Simulation summary

Formula	Space group	Case	Method	Electron affinity [eV]
RbCaCl3	I4/mcm	(100) surface, 7.4 Å film	HSE06	1.75
Sn<sub>3</sub>TiS<sub>8</sub>	P2/m	two-dimensional structure, 2 layers	N12-SX	5.63